First-principles data

formula, symmetry, theory, heat of formation [eV per atom]
tetragonal LiZrNiIn, P4/nmm, vdW-DF, -0.21
monoclinic Te2SbAsCl2, Cm, rVV10, -0.50